Calculated properties

Task: estimate the r2SCAN+rVV10 result for Mg6NPSb2 (Fm-3m).
Answer: E_form -0.66 eV atom⁻¹

Task: estimate the PBEsol result for Al1 Sr2 Zn1 (R3m).
Answer: E_form -0.16 eV atom⁻¹

Task: estimate the MACE-MPA-0 (machine-learned potential) result for MgZnGe2O6 (C2/c).
Answer: E_form -2.01 eV atom⁻¹

Task: estimate the WC result for In3 Pd1 Pt2 Zn3 Zr3 (Imm2) (remark: doubtful: it includes the strain energy of another functional's geometry).
Answer: E_form -0.54 eV atom⁻¹